Compound, Symmetry, Case, Theory, Remark, Result
Ca₂Au₂Pb, P4/mbm, "(100) face, 11.7 Å thick film", PBE+D3(BJ), doubtful: it includes the strain energy of another functional's geometry, γ_surf 1.12 J/m2
Li₂Ag₂Sn₂SbAs₃, Fmm2, -, PET-OMat-S (machine-learned potential), -, E_form -0.19 eV per atom
MoSiC₂, P6₃mc, "V_{Si} (q = 0), 32-atom simulation cell, with respect to the elemental phases", SevenNet-0 (machine-learned potential), -, formation enthalpy 5.19 eV
KBiS₂, R3̄m, "(112̄0) face, 8.2 Å thick film", r2SCAN, -, CBM depth below vacuum 2.17 eV
MgB₂TiO₆, R3̄, "Sc_{Ti}, substitution level 1/4", PBEsol, -, theoretical max. energy gap near EF 2.811 eV; theoretical energy gap between occupied and unoccupied states 0.000 eV
Si₃C₂Ge, P2₁, -, r2SCAN, -, V/N 13.3 Å3/atom
NbNiAl2, I-4m2, -, PET-OMat-S (machine-learned potential), -, E_form -0.28 eV per atom
PbBr2, Pnma, "sheet, 2 layers", r2SCAN+rVV10, -, CBM depth below vacuum 4.13 eV